Computed values

Task: estimate the DFT (r2SCAN) result for Ni2Ge (dinickel germanide) (Pnma, No. 62).
Answer: formation energy -0.26 eV per atom
In the lab, Ni2Ge (Pnma) shows a formation enthalpy of -26.3 kcal/mol (298 K).

Q: What does r2SCAN+rVV10 give for SnMg7Ag2Te10 (P2, No. 3)?
A: The shear modulus is 12 GPa and the Young's modulus is 32 GPa.

Task: estimate the DFT (PBEsol) result for PtInSi4P3 (P1).
Answer: net magnetic moment 0.00 μB per atom

Q: What does DFT (r2SCAN) give for the (102) face of Zr2CO (I4_1/amd, No. 141)?
A: The work function is 2.52 eV.

Q: What does r2SCAN+U+rVV10 give for W2Tl2O7 (P2_1/c, No. 14)?
A: The calculated least direct gap is 2.42 eV.

Q: What does DFT (r2SCAN) give for HfSc3N (P3m1, No. 156)?
A: The formation energy is -0.81 eV per atom.

Task: estimate the DFT (r2SCAN) result for Zr2Co3Sn2 (Pn-3m).
Answer: density 8.28 g/cm³, energy above competing phases 75 meV/atom, cohesive energy 4.93 eV/atom and states at Fermi level 0.45 per eV per atom

Task: estimate the DFT (LDA) result for ZnIrZr (Cmcm, No. 63).
Answer: formation energy -0.61 eV per atom

Task: estimate the DFT (r2SCAN) result for YSmO2Br2 (Pmma, No. 51).
Answer: density 5.56 g/cm³ and energy above competing phases 1 meV/atom

Task: estimate the DFT (r2SCAN) result for the (001) face of CoReVTi3O (I4_1md, No. 109).
Answer: surface energy 2.71 J/m²

Task: estimate the the study of adsorption in HSE06+D4 (starting from r2SCAN's structures) result for the (01-12) surface of CoAu7Bi6Sb10 (R-3).
Answer: adsorption energy of COOH by HSE06+D4 -1.15 eV, adsorption energy of HCOO by HSE06+D4 -1.42 eV and adsorption energy of COOH less that of HCOO by HSE06+D4 0.27 eV

Task: estimate the DFT (r2SCAN) result for Ta4VSb11O32 (P1).
Answer: volume 13.3 Å³ per atom

Task: estimate the r2SCAN+rVV10, against HSE06's band edges result for interstitial hydrogen in PdRb2Cs2Te2Cl2 (Cmmm, No. 65).
Answer: defect's donor level, below the conduction-band bottom 0.54 eV, defect's acceptor level, above the valence-band top 1.05 eV, defect's deepest level, from the nearer band edge 0.54 eV and formation energy of interstitial H⁺ at the valence-band top 1.21 eV

Q: What does r2SCAN+rVV10 give for the (111) face of MgLi2Cl4 (Fd-3m, No. 227)?
A: The surface energy is 0.41 J/m².

Task: estimate the DFT (r2SCAN) result for Pt4IrCo4 (Cmmm, No. 65).
Answer: largest atomic moment 2.28 μB, magnetisation 1.04 T, size of the spin polarisation at Fermi level 46 % and lead of parallel spins over the best other order 10 meV per magnetic atom

Q: What does DFT (r2SCAN) give for Tl2PdCa (Cmcm, No. 63)?
A: The shear modulus is 16 GPa and the Young's modulus is 43 GPa.

Q: What does r2SCAN+rVV10 give for the (0001) surface of Li5Si2 (R-3m)?
A: The work function is 2.35 eV.

Q: What does r2SCANh give for Sn5Ga19AuO40 (Cm, No. 8)?
A: The density is 6.07 g/cm³.

Q: What does DFT (r2SCAN) give for the (031) face of Zn24S23 (Pm, No. 6) (remark: may be polar)?
A: The surface energy is 0.65 J/m².

Task: estimate the DFT (r2SCAN) result for Al7Li6O14 (R-3, No. 148).
Answer: density 3.36 g/cm³, cohesive energy 5.64 eV/atom and states at Fermi level 0.191 per eV per atom

Task: estimate the DFT (r2SCAN) result for ordered Cs0.5Na0.5Sn0.25Si2.75As2.5P0.5 (Pm, No. 6).
Answer: shear modulus 18 GPa and Young's modulus 44 GPa

Q: What does DFT (r2SCAN) give for the (103) face of Pb2InCu (P4/nmm, No. 129)?
A: The surface energy is 0.36 J/m².

Task: estimate the DFT (r2SCAN) result for the (010) face of Ga5Li3N6 (Cm, No. 8).
Answer: surface energy 1.55 J/m²

Q: What does r2SCAN+rVV10 give for HgAlPSe (Pca21)?
A: The density is 5.88 g/cm³, the energy above competing phases is 33 meV/atom and the cohesive energy is 3.19 eV/atom.